Calculated properties

formula; system; functional; remark; result
(2×1)-reconstructed Si(100) surface with each dimer atom capped by a single H; etch step (*Si)2(*SiH)Si• + SF4(g) → (*Si)2(*SiH)SiF + SF3(g) (the dangling bond taking F from SF4), lateral cell size: 1.18 nm²; r2SCAN+rVV10; -; "change in surface-normal dipole per cell at the TS vs. the pre-reaction surface (outward positive) -0.39 e Å; Hirshfeld atomic charge q(Si) of the reacting atom at the TS 0.10 e; Hirshfeld atomic charge q(S) of the reacting atom at the TS 0.42 e; Hirshfeld atomic charge q(F) of the reacting atom at the TS -0.16 e"
hydroxylated monoclinic-phase HfO2(-111) at 2.3 terminal plus 2.3 bridging OH per nm²; reaction O-H* + GaCl3 → O-GaCl2* + HCl (first ligand exchange), computational cell spanning 1.31 nm^2; r2SCAN+rVV10; -; Δμz per cell (z outward, surface after the step minus surface before, any gaseous product removed) -0.30 e Å
(2×1)-reconstructed Ge(100) surface with each dimer atom capped by a single H; etch step (*Ge)2(*GeH)GeBr + HCl(g) → (*Ge)2GeBrCl + *GeH2 (HCl breaking the Ge-Ge dimer bond), lateral cell size: 1.28 nm²; r2SCAN+rVV10; -; "change in surface-normal dipole per cell at the TS vs. the pre-reaction surface (outward positive) -0.35 e Å; Hirshfeld atomic charge q(Cl) of the reacting atom at the TS -0.27 e; Hirshfeld atomic charge q(H) of the reacting atom at the TS -0.04 e; change in outward dipole moment per cell from the initial surface to the adsorbed products -0.11 e Å"
amorphous Si2N2O with 1.7 NH2, 3.4 OH and 3.4 NH per nm²; "etch step (*NH)(*O)SiF2 + HF(g) + H2O(g) → (*NH)SiF3 + *OH + H2O(g) (HF breaking the Si-O back bond, with H2O as the proton's relay; once the site has reacted with 1 HF), at the Si that starts bonded to F at 1.58, F at 1.60, O at 1.62 and N at 1.68 Å, whose 1.62 Å bond breaks, 1.18 nm² cell"; r2SCAN+rVV10; "one patch of a glass that a learned potential made; one site of one small amorphous model; the saddle covers only a later part of the step; the surface is metastable, as it has a lower form"; "change in surface-normal dipole per cell at the TS vs. the pre-reaction surface (outward positive) -0.53 e Å; Hirshfeld atomic charge q(Si) of the reacting atom at the TS 0.49 e; Hirshfeld atomic charge q(F) of the reacting atom at the TS -0.16 e"
pristine rutile SnO2(110); etch step PF3(g) → F (on 1 Sn) + PF2 (on 1 O and 1 Sn) (PF3 breaking its P-F bond), lateral cell size: 1.29 nm²; r2SCAN+rVV10; sensitive to the slab's thickness; change in outward dipole moment per cell from the initial surface to the adsorbed products 0.03 e Å
pristine rutile GeO2(110); etch step PF3(g) → F (on 1 Ge) + PF2 (on 1 O) (PF3 breaking its P-F bond), lateral cell size: 1.07 nm²; r2SCAN+rVV10; sensitive to the slab's thickness; change in outward dipole moment per cell from the initial surface to the adsorbed products 0.01 e Å
β-Si3N4(0001) with 6.0 NH2 and 6.0 NH per nm²; "reaction Al-N-H* + SiH2I2 → Al-N-SiH2I* + HI (next cycle's ligand exchange; following N-H* + AlMe3 → N-AlMe2* + CH4 and then N-AlMe2* + NH3 → N-AlMe(NH2)* + CH4 and then N-AlMe(NH2)* + NH3 → N-Al(NH2)2* + CH4; the grafted Al is bonded to one N and two NH2 of the surface), 1.50 nm² cell"; r2SCAN+rVV10; -; Δμz per cell (z outward, surface after the step minus surface before, any gaseous product removed) -0.53 e Å
GaP(110) slab, otherwise clean; "reaction H2(g) + CH3* → H* + CH4(g) (exchange with a surface group; the molecule's H atom bonds to the surface group's C atom, and the rest of the molecule stays on the surface) at a surface Ga atom, a neighbouring P is H-terminated, 1.25 nm² supercell"; r2SCAN+rVV10; -; "out-of-plane dipole moment change per cell from the starting surface to the transition state (outward positive) 0.16 e Å; Δμz per cell (z outward, surface after the step minus surface before, any gaseous product removed) -0.07 e Å"
H-saturated Si(001)-(2×1) surface; reaction GeH3(g) + H* → GeH4(g) (abstraction by a radical) at a surface Ge atom next to Si, computational cell spanning 2.36 nm^2; r2SCAN+rVV10; -; "out-of-plane dipole moment change per cell from the starting surface to the transition state (outward positive) -0.03 e Å; Hirshfeld atomic charge q of the H reaction center at the transition state -0.07 e; Δμz per cell (z outward, surface after the step minus surface before, any gaseous product removed) -0.01 e Å"
F-terminated α-cristobalite SiO2(101) (4.9 F nm⁻²); "etch step (*O)2SiF2 + ClF3(g) → (*O)SiF3 + *OClF2 (ClF3 breaking the Si-O back bond; once the site has reacted with 1 HF), lateral cell size: 1.63 nm²"; r2SCAN+rVV10; -; change in outward dipole moment per cell from the initial surface to the adsorbed products -0.13 e Å
clean (110) facet of GaSb; "etch step *GaBr + HBr(g) → *GaBr-Br + H (on 1 Sb), where Br is shared with Ga (HBr splitting its H-Br bond; once the site has reacted with 1 HBr), lateral cell size: 1.58 nm²"; r2SCAN+rVV10; "the molecule first splits at other atoms; the saddle covers only a later part of the step"; change in surface-normal dipole per cell at the TS vs. the pre-reaction surface (outward positive) -0.06 e Å
hydrogen-terminated Si(110) surface; neutral Ga atom on Si's site, computational cell spanning 1.25 nm^2; r2SCAN+rVV10; -; "change in the cell's outward dipole (with Ga in the top atomic layer, from the slab with Ga in the sixth atomic layer) -0.40 e Å; change in the cell's outward dipole (with Ga in the second atomic layer, from the slab with Ga in the sixth atomic layer) -0.29 e Å; change in the cell's outward dipole (with Ga in the third atomic layer, from the slab with Ga in the sixth atomic layer) -0.21 e Å; change in the cell's outward dipole (with Ga in the fourth atomic layer, from the slab with Ga in the sixth atomic layer) -0.14 e Å; change in the cell's outward dipole (with Ga in the top atomic layer, without that site's H, from the slab with Ga in the sixth atomic layer) -0.03 e Å"